Simulation summary

barium bismuth oxide Ba2Bi2O7 [C2/m, monoclinic], biaxially strained by -3.6% in the (010) plane by evGW0@r2SCAN -> computed band gap 3.24 eV
intermetallic Ni9AuSn2 [P4/mmm, tetragonal] by PET-OMat-S (machine-learned potential) -> shear modulus (Hill average) 65.37 GPa, Young's modulus (Hill average) 173.6 GPa, elastic constant C11 223.6 GPa, elastic constant C12 141.6 GPa, elastic constant C13 139.0 GPa, elastic constant C33 225.4 GPa
yttrium cobalt indium sulfide Y3CoInS7 [P6_3, hexagonal] by DFT-PBEsol -> net magnetic moment 0.08 μB/atom
intermetallic W5Mn [Cmmm, orthorhombic] by DFT-PBEsol -> density 18.00 g/cm³, mean distance to the nearest neighbour 2.655 Å, lattice constant a 4.388 Å, lattice constant b 13.09 Å, lattice constant c 3.127 Å, mean distance from the Mn site to its 8 nearest neighbours 2.670 Å